According to GGA-PBEsol, pyrite-type cadmium peroxide (-2.4% biaxial strain in the (110) plane) has an energy difference ΔE with respect to the unstrained lattice of 7.067 meV/atom and a ⟨σ∥⟩ (tension positive) of -3.785 GPa.